{"formula": "CpMo(CO)2NO/HCOOH thermal ALD process for Mo on Mo(111)", "case": "doses: 10 Pa for 2 s then 100 Pa for 10 s, with 5 s purges", "xc": "a mean-field microkinetic model on r2SCAN+rVV10//rev-vdW-DF2 (worse than guessing on published processes)", "remark": "this model missed its lab check; the precursor already loosens a ligand as it lands; the model has no sink for the precursor's carbon, so any that stays limits growth; saturation is unsure, as dense layers rebuild the surface; self-limited growth, with solid MoC favoured", "net growth per cycle (GPC) of Mo at 300 °C [atoms/nm²]": 0.98, "net growth per cycle (GPC) of Mo at 400 °C [atoms/nm²]": 0.41}